BaCaAu4Si4 (space group Cmmm)
functional: MACE-MPA-0 (machine-learned potential)
formation energy: -0.46 eV per atom

Nb2V4N3 (space group C2)
functional: DFT-PBEsol
formation energy: -1.05 eV per atom

MgSnTe (space group F-43m)
functional: hybrid DFT (HSE06)
remark: doubtful: it includes the strain energy of another functional's geometry
formation energy: 0.14 eV per atom

ordered Cd0.5Zn0.5S (space group I-42d)
functional: mBEEF
formation energy: -0.82 eV per atom

Zr3V2NbN6 (space group P3m1)
functional: DFT-PBEsol
formation energy: -1.49 eV per atom

Y6Pd2LiHg3 (space group I4mm)
functional: GAM
formation energy: -0.29 eV per atom

calcium silicofluoride (space group R-3)
functional: hybrid DFT (HSE06)
remark: doubtful: it includes the strain energy of another functional's geometry
formation energy: -3.66 eV per atom
measured: CaSiF6 (tetragonal): formation enthalpy = -2824 kJ/mol (298.15 K)

CsSr2O6I (space group R-3)
functional: DFT (LDA)
formation energy: -2.02 eV per atom

V2Ir3 (space group I4/mmm)
functional: DFT (r2SCAN)
formation energy: -0.29 eV per atom

CaTi2O5 (space group C2)
functional: r²SCAN+rVV10
remark: doubtful: it includes the strain energy of another functional's geometry
formation energy: -3.43 eV per atom

Na2ZnSnS4 (space group I-42m)
functional: DFT-PBEsol
formation energy: -0.80 eV per atom

Cd3Hg2SeTe4 (space group R3m)
functional: DFT (r2SCAN)
formation energy: -0.44 eV per atom

LiNbO3-type ZnGeO3 (space group R3c)
functional: SevenNet-l3i5 (machine-learned potential)
formation energy: -1.48 eV per atom

CrAu3 (space group Pm-3m)
functional: DFT (r2SCAN)
remark: not the ground state
formation energy: -0.05 eV per atom

AlBNSb (space group Pmm2)
functional: DFT-PBEsol
formation energy: -0.05 eV per atom

Ba2BiInS5 (space group Cmc2_1)
functional: hybrid DFT (HSE06)
formation energy: -1.40 eV per atom

Mg3InAlS6 (space group R3m)
functional: rVV10
formation energy: -1.19 eV per atom

Sn3Si (space group Pmma)
functional: DFT-PBEsol
formation energy: 0.10 eV per atom

PdMn3B2 (space group Fmm2)
functional: DFT-PBEsol
formation energy: -0.21 eV per atom

Ba3CaMg2 (space group P4/mmm)
functional: DFT (r2SCAN)
formation energy: -0.03 eV per atom

Cd3SnSeTe3 (space group P4/mmm)
functional: OFR2
formation energy: -0.37 eV per atom

MgSi2O5 (space group Cmcm)
functional: hybrid DFT (HSE06)
formation energy: -2.69 eV per atom

ZnPbBi2 (space group I-42d)
functional: r²SCAN+SOC
formation energy: 0.07 eV per atom

Y2ZnGa (space group P4/mmm)
functional: DFT-PBEsol
formation energy: -0.51 eV per atom